First-principles data

According to PBEsol on HSE06 geometries, the Cl–N complex (ClC–NC) in 4H-SiC (4H polytype, charge +1, spin 1/2, on the hexagonal site of C and the hexagonal site of C, about C1 symmetry, nucleus: Cl with 3 Si at 2.21 to 2.43 Å, part of the defect, 2.43 Å from the atom with the most spin) (remark: the isotropic part lacks core polarization; in a test radical the isotropic part was over 25% off the all-electron value) has an isotropic ³⁵Cl hyperfine coupling a of 53.2 MHz and an axial ³⁵Cl hyperfine coupling b (A∥ = a + 2b) of 1.88 MHz.
According to r2SCAN+rVV10, the reaction Y* + 3 F* + 2 PMe3(g) → Y vacancy + YF3(PMe3)2(g) at a top Y atom (originally bonded to 3 O and 3 F) on fluorinated bixbyite Y2O3(111), with 3.1 F per nm² (1.94 nm² cell) (remark: not checked against measurements) has an overall reaction energy per atom removed of 6.61 eV.
According to r2SCAN, intergranular diffusion of Ta along the Σ5 (210)[001] symmetrical tilt boundary in fcc Rh (remark: this method missed its lab check) has an activation energy including any defect formation (along [001]) of 2.24 eV, an activation energy including any defect formation (along [1-20]) of 2.48 eV, an activation energy in the easiest direction minus the bulk's of -1.47 eV and an activation energy in the easiest direction minus the bulk's, plus the segregation energy of -1.56 eV.
According to HSE06, the Ca–S complex (CaAl–SN) in 2H-AlN (charge +1, spin 1/2, about Cs symmetry, nucleus: Al with 4 N at 1.86 to 1.90 Å, 1.9 Å from the atom with the most spin, mean of 2 alike) (remark: the isotropic part lacks core polarization) has an isotropic ²⁷Al hyperfine coupling a of -28.0 MHz and an axial ²⁷Al hyperfine coupling b (A∥ = a + 2b) of 0.78 MHz.
At the HSE06 on r2SCAN+rVV10 geometries level, a bilayer of GaSe-type GaInS2 (S-Ga-In-S from the bottom) on GaSe in AbbA CbbC stacking (stacking order: bottom → top, anions: uppercase, in-plane lattices: strained to match) (remark: not checked against measurements) shows a valence band maximum relative to the vacuum above (at 0.14 of the way from Γ to K) of -6.553 eV, a share of the valence band maximum on layer 1 from the bottom of 72 %, a share of the valence band maximum on layer 2 from the bottom of 28 %, a conduction band minimum relative to the vacuum above (at Γ) of -4.315 eV, a share of the conduction band minimum on layer 1 from the bottom of 10 % and a share of the conduction band minimum on layer 2 from the bottom of 90 %.
According to r2SCAN on r2SCAN+rVV10 geometries, an N atom (bonded to 2 H and N, and to Hf of the surface; donating an H bond to F; one of 2 alike) of intact adsorbed N2H4 on fluorinated monoclinic HfO2(-111) surface (18.3 F/nm²) (surface concentration Γ = 0.76 nm⁻²) (remark: the surface is metastable, as it has a lower form; a bond of the surface opens) has a Bader charge of N (ground state) of -0.89 e, a Bader charge of N (with the core hole, counting its charge) of -0.96 e and an adsorbate's gain of Bader electrons with the core hole (which overstates the charge transfer) of 0.23.
At the rev-vdW-DF2 level, COOH adsorbed on the (111) surface of Ir precovered with 2.5 Me-amd per nm² (1.61 nm² cell, Me-amd: N,N'-dimethylacetamidinate) shows a shortest bond from adsorbate C to surface Ir of 2.04 Å, a longest O-C bond length within the adsorbate of 1.37 Å and a O-H bond length within the adsorbate of 0.99 Å.
According to r2SCAN+rVV10, the band of the antisymmetric deformation of CH3 bonded to C (4 modes per cell) at the reacting site after the step ZnEt* → Zn* + Et* (earlier: ZnEt2 dissociates at its bond to Et) on clean Ru(0001) (cell area 1.0 nm²) (remark: such values missed their lab check in r2SCAN+rVV10; the product may have lower forms) has a harmonic wavenumber (intensity-weighted mean) of 1464 cm-1 and a harmonic wavenumber with D in place of H of 1053 cm-1.
According to r2SCAN, a Ga atom (neighbours O at 1.83, 1.86 and 1.96 Å; H at 1.56 Å; nearest metal Ga at 2.90 Å; 1.56 Å from the defect) at an O vacancy holding two H (charge +2; as one H on metal and a hydroxyl; the missing O was bonded to 2 Ga and 2 Zn; nearest metals Zn at 1.5 Å, Ga at 1.9 Å, Zn at 2.2 Å, Ga at 2.3 Å and Ga at 3.3 Å) in amorphous multicomponent oxide with In, Ga and Zn cations in a mole ratio of 1:3:2 (remark: such values missed their lab check; a learned potential made the glass) has a quadrupole coupling C_Q of ⁷¹Ga of 26.7 MHz and a field-gradient asymmetry η of 0.40.
According to transition-state theory on HSE06//r2SCAN+rVV10 with r2SCAN+rVV10's prefactor, a single Na adatom on clean InAs(110) (remark: the same calculation in r2SCAN+rVV10 missed its lab check on barriers; the prefactor is assumed, and may be tenfold off) has a rate per path of hopping in the easiest direction (25 °C) of 3.1e+06 s⁻¹, a rate per path of hopping in the easiest direction (100 °C) of 4.9e+07 s⁻¹, a rate per path of hopping in the easiest direction (250 °C) of 1.2e+09 s⁻¹ and a rate per path of hopping in the easiest direction (400 °C) of 6.7e+09 s⁻¹.
According to r2SCAN, substitutional phosphorus on an tungsten site in a-W4N (mean of the per-site values) (remark: not checked against measurements; a learned potential made the glass; sites were chosen for an easy hop of the host's atom) has a binding energy to a neighbouring W vacancy (positive if they attract) of 0.34 eV, a barrier to hop into a neighbouring W vacancy of 0.53 eV and an activation energy of the vacancy hop relative to W's own (barrier difference less binding) of -0.68 eV.
At the r2SCAN level, Cl substituting for Ni at the coincidence interface of NiAl(110) with N-terminated wurtzite AlN(000-1) (most stable site, one solute atom per 0.93 nm², matched at 8:11 surface cells, rotated by 12.4°, AlN strained by 3.7% and -2.7%) (remark: an idealized interface, with no sites tried inside the AlN) shows a shortest Cl-Ni distance from the solute of 2.18 Å, a shortest Cl-Al distance from the solute of 2.46 Å, a shortest Cl-N distance from the solute of 2.85 Å, a Bader charge of the Cl solute of -0.78 e and a Voronoi volume of the Cl solute of 15.0 Å³.
At the HSE06 level, N-decorated O vacancy near the interface of amorphous Al2O3 on amorphous InGaZnO4 (z = 2.5 Å into amorphous InGaZnO4, with z = 0 at interface 2) (remark: one site in one model; the defect moves or rebonds away from this site; this method missed its lab check) shows an isotropic N-14 hyperfine coupling of the atom with the most spin (charge state +4) of 43.9 MHz.
According to r2SCAN+rVV10, Al(111) with 25% of its top-layer atoms replaced by Cu (remark: the added element's arrangement is assumed) has a work function of 4.12 eV.
At the r2SCAN+rVV10 level, the band of the bend of OH bonded to two Al (the 2nd highest in wavenumber of 4 such; 2 modes per cell) at the reacting site after the step O-H* + MoF6 → O-MoF5* + HF on hydroxylated α-Al2O3(0001), with 15.3 bridging OH per nm² (1.4 nm² cell) (remark: not checked against measurements; the product may have lower forms) shows an infrared intensity (per cell, field normal to the surface) of 13 km/mol.
According to r2SCAN, a Ga atom (bonded to 5 O; 3.54 Å from the defect) at an O vacancy holding one H (charge -1; as H on metal; the missing O was bonded to 1 In, 1 Ga and 1 Zn; nearest metals Ga at 1.8 Å, Zn at 2.5 Å, In at 2.6 Å, Zn at 3.0 Å and In at 3.5 Å) in amorphous multicomponent oxide with In, Ga and Zn cations in a mole ratio of 4:2:3 (remark: such values missed their lab check; a learned potential made the glass; it may ionize in a larger cell; metals trap two of the electrons, and in HSE06 such forms are almost never as stable as charge +1) has a quadrupole coupling C_Q of ⁷¹Ga of 21.7 MHz and a field-gradient asymmetry η of 0.33.
At the RPBE//rev-vdW-DF2 level, the reaction Al(C2H5)F2* → AlF2* + C2H5* on Al-terminated NiAl(100) (remark: this method puts whole depositions too far uphill) shows a reaction energy (each species adsorbed separately) of 0.09 eV.
At the ωB97M-V/SMD//B3LYP-D4 with no outer waters level, the aqueous conversion of [Cr(C6H5O7)(OH)(H2O)2]⁻ (octahedral, quartet, ligand bound by 1 alcohol O and 2 carboxyl O, protonated at carboxyl O) to [Cr(C6H4O7)(H2O)3]⁻ (octahedral, quartet, ligand bound by 1 alcohol O and 2 carboxyl O) (balanced by liquid water; ligand, in any protonation state: citrate) (remark: not checked against measurements) shows a standard Gibbs energy change at 25 °C of 17.5 kJ/mol.
At the LAK on r2SCAN geometries level, an O atom (bonded to 3 In and 1 Ga; 2.96 Å from the defect) at an O vacancy holding two H (charge 0; as two H on metals; the missing O was bonded to 2 Ga; nearest metals Ga at 1.7 Å, Ga at 1.9 Å, Ga at 2.6 Å, In at 3.4 Å and In at 3.5 Å) in amorphous indium-gallium oxide (1:2 In:Ga) (remark: such values missed their lab check; a learned potential made the glass; includes a lasting rearrangement of the glass) shows a quadrupole coupling C_Q of ¹⁷O of 1.44 MHz.
According to ωB97M-V/SMD//B3LYP-D4 with 12 explicit outer waters, the aqueous equilibrium [Ni(C6H5N3)(H2O)5]²⁺ + C6H5N3 ⇌ [Ni(C6H5N3)2(H2O)4]²⁺ + H2O (ligand, in any protonation state: benzotriazole) (remark: this method missed its lab check; the method's mean absolute error on like measurements is 2.5 log units) has a log10 of the binding constant at 25 °C of 1.5 and a standard Gibbs energy of reaction at 25 °C of -8.4 kJ/mol.
According to r2SCAN, interstitial As in ScAl7N8 (space group Cm) (an ordered alloy) has a Bader charge of the As atom (defect charge -1) of -1.00 e.
At the LAK on r2SCAN geometries level, an O atom (bonded to 2 In and 1 Ga; to 2 In, 1 Ga and 1 Zn without the defect; 2.96 Å from the defect) at an O vacancy (charge 0; the missing O was bonded to 3 In and 1 Ga; nearest metals In at 1.7 Å, In at 2.3 Å, Ga at 2.5 Å, Ga at 2.8 Å and In at 2.8 Å) in amorphous multicomponent oxide with In, Ga and Zn cations in a mole ratio of 2:3:1 (remark: such values missed their lab check; a learned potential made the glass; the sign means little, as η is near 1) shows a quadrupole coupling C_Q of ¹⁷O of -3.41 MHz.
According to r2SCAN, vacancy-assisted K migration in TaSi2 (space group P6222) (Si-site substitutional–vacancy pair, vacancy also on the Si site) (remark: not checked against measurements; activation energies built on it missed their lab check) has a migration barrier (along [001]) of 2.64 eV, a upper bound on the migration barrier (in all three dimensions) of 2.85 eV and a top of the highest hop in which the guest moves (above the lowest guest-vacancy pair) of 2.47 eV.
According to r2SCAN+rVV10, the reaction Si-H* + SiMe3(NHSiMe3) → Si-NHSiMe3* + SiHMe3 (ligand's swap with surface hydrogen) on H-terminated Si(100)-(2×1) with one H per dimer atom (1.18 nm² supercell) has a zero-point correction to the activation barrier (from the adsorbed state) of -0.03 eV, a zero-point correction to the transition-state energy (relative to the separated reactants) of -0.02 eV, a zero-point correction to the adsorption energy before reaction of 0.00 eV and a zero-point correction to the reaction energy (from the separated reactants to the separated products) of 0.01 eV.
At the r2SCAN+rVV10 level, zinc blende Al0.75Sc0.25N with compensating vacancies on 2.08% of the cation sites and compensating vacancies on 2.08% of the N sites (stress-free, one quasi-random Al35Sc12N47 cell) shows an effective coordination number of Al of 3.9, a mean bond length of Al of 1.898 Å, an effective coordination number of Sc of 3.9, a mean bond length of Sc of 2.070 Å, an effective coordination number of N of 3.8 and a mean bond length of N of 1.927 Å.
According to CCSD(T)//ωB97X-D3(BJ), electron ionization of gaseous Nb(SiH3)Cl4 with neutral loss of NbCl4 to leave SiH3⁺ and 2 free electrons (remark: not checked against measurements) has a thermochemical threshold energy at 0 K of 9.55 eV.
At the HSE06 ΔSCF on r2SCAN geometries level, an In atom (neighbours O at 2.09, 2.10, 2.16, 2.16 and 2.30 Å; nearest metal Ga at 3.01 Å) in amorphous multicomponent oxide with In, Ga and Zn cations in a mole ratio of 10:1:1 (pristine structure from quench run 6) (remark: not checked against measurements; a learned potential made the glass) shows a core-level In 3d binding-energy shift (relative to its element's mean in the defect-free film) of 0.17 eV.
At the ωB97M-V/C-PCM//B3LYP-D4 level, the NH3-facilitated reaction of water with Si(SiH3)3-SiH3 (a silicon cluster model) that breaks the Si–Si bond in aqueous solution (associative pathway, 3 additional explicit waters, etchant concentration 1 mol/L) (remark: this method missed its lab check; the change with temperature is unreliable) shows a log10 of the Eyring rate per bond in s⁻¹ (80 °C, 1 mol/L of etchant) of -5.3.
According to RPBE//rev-vdW-DF2, MoO2F2 on Al-precovered Mo(110) (14.3 Al/nm²) (surface cell area 1.12 nm²) (remark: the same calculation in rev-vdW-DF2 missed its lab check on clean surfaces; an adsorbed state may be short-lived; it may split as it lands) has an adsorption energy (negative if bound) of -1.82 eV and a change in adsorption energy from the clean surface (positive if weaker) of 0.69 eV.
At the r2SCAN ΔSCF on r2SCAN+rVV10 geometries level, a C atom (bonded to H, O and 2 C) of intact adsorbed iPrOH on adsorbate-free In2O3(111) in the bixbyite structure (surface concentration Γ = 0.56 nm⁻²) (remark: not checked against measurements) shows a core-level C 1s binding-energy shift (relative to C bonded to H, O and 2 C in gaseous iPrOH) of -0.17 eV, an initial-state part of the C 1s shift (relative to C bonded to H, O and 2 C in gaseous iPrOH) of 1.07 eV and a final-state (screening) part of the C 1s shift (relative to C bonded to H, O and 2 C in gaseous iPrOH) of -1.24 eV.
At the r2SCAN+rVV10//rev-vdW-DF2 level, SiCl3OC(CH3)(CHC(CH3)(O)) adsorbed on Ni/Si-terminated NiSi(010) (axes b < a < c) (remark: the same calculation in rev-vdW-DF2 missed its lab check on binding energies; a lower, chelated state may have been missed) shows a harmonic free energy of adsorption at 10 Pa (200 °C) of -1.30 eV, a harmonic free energy of adsorption at 10 Pa (300 °C) of -0.97 eV and a harmonic free energy of adsorption at 10 Pa (400 °C) of -0.65 eV.
At the DD-PBE0 on HSE06 geometries level, the Mn–H complex (Mn_Ga–H_i) in hexagonal GaN (charge +1, spin 2, about Cs symmetry, nucleus: Ga with 4 N at 1.94 to 2.02 Å, 4.45 Å from the atom with the most spin) shows a quadrupole coupling eQVzz/h of ⁶⁹Ga of 18.4 MHz and a net spin on the atom (in its Voronoi cell) of 0.015 electrons.